DFT results

At the r2SCAN+rVV10 level, K<sub>3</sub>YPu<sub>2</sub>Te<sub>6</sub> (C2/m, no. 12) shows an electrons per atom (filled shells, K 3p) of 6.0, a band centre from the valence band top (filled shells, K 3p) of -13.88 eV, an electrons per atom (filled shells, Y 4d) of 1.8, an electrons per atom (filled shells, Pu 6d) of 2.1, an electrons per atom (filled shells, Pu 5f) of 5.3 and a band centre from the valence band top (filled shells, Pu 5f) of -0.60 eV. According to r2SCAN+rVV10, C16H15NO3S (P-1) has an electrons per atom (filled shells, N 2p) of 3.3, a band centre from the valence band top (filled shells, N 2p) of -5.83 eV, an electrons per atom (filled shells, S 3p) of 1.5 and a band centre from the valence band top (filled shells, S 3p) of -8.12 eV. According to r²SCAN, CaRh2Al10 (Cmcm) has a states at the Fermi level of 0.16 per eV per atom. At the r2SCAN+rVV10 level, Zn<sub>2</sub>PaI<sub>8</sub> (C2/m, no. 12) shows an electron density of states mass of 16 m_e, an effective density of conduction states at 300 K of 1.6e+21 per cm³, a distance to the next conduction band of its spin of 0.03 eV, a hole density of states mass of 16 m_e, an effective density of valence states at 300 K of 1.6e+21 per cm³ and a distance to the next valence band of its spin of 1.27 eV. At the r²SCAN level, Rh<sub>2</sub>PdSn<sub>2</sub> (P4/mbm, no. 127) shows an electrons per atom (filled shells, Rh 4d) of 8.5, a band centre from the Fermi level (filled shells, Rh 4d) of -2.53 eV, an electrons per atom (filled shells, Pd 4d) of 9.4, a band centre from the Fermi level (filled shells, Pd 4d) of -2.28 eV, an electrons per atom (filled shells, Sn 5s) of 1.3 and a band centre from the Fermi level (filled shells, Sn 5s) of -8.46 eV. At the r2SCAN+U+rVV10 level, Tl<sub>2</sub>CuCoO<sub>4</sub> (Fddd, no. 70) shows a volume of 19.2 Å³ per atom. According to HSE06, V<sub>2</sub>O<sub>3</sub>(OH)<sub>3</sub> (P-1, no. 2) has a sizes of the largest moments within atomic spheres (V) of 0.75 μB and a sizes of the largest moments within atomic spheres (O) of 0.14 μB. At the r²SCAN level, V5Mo4Au (P4/mmm) shows a states at the Fermi level per eV per atom of its element (V 3d) of 0.72, a states at the Fermi level per eV per atom of its element (Mo 4d) of 0.38 and a states at the Fermi level per eV per atom of its element (Au 5d) of 0.14. At the r²SCAN level, W2Ga3Al4 (C2/m) shows a colour CIELAB (L*) of 75, a colour CIELAB (a*) of 0.00, a colour CIELAB (b*) of -2 and a colour CIELAB (C*) of 3. At the HSE06 level, RbCoTc2O8 (P-3) shows a sizes of the largest moments within atomic spheres (Co) of 2.59 μB and a sizes of the largest moments within atomic spheres (Tc) of 0.20 μB. At the r²SCAN level, Ba<sub>2</sub>CuGa<sub>7</sub> (P4mm, no. 99) shows an interband ε2 (0.5 eV) of 66, an interband ε2 (0.75 eV) of 41, an interband ε2 (1 eV) of 23, an interband ε2 (1.25 eV) of 18, an interband ε2 (1.5 eV) of 20 and an interband ε2 (2 eV) of 22. At the r²SCAN level, YPd4Zn3 (R-3m) shows a unscreened plasma energy of free electrons of 5.73 eV, a least unscreened plasma energy over polarisations of 4.40 eV, a lowest plasmon of 11.15 eV, a plasmonic quality −ε1/ε2 at 633 nm of 0.86, a sunlight absorbed by an opaque piece of 33 % and a daylight through a 10 nm film of 40 %.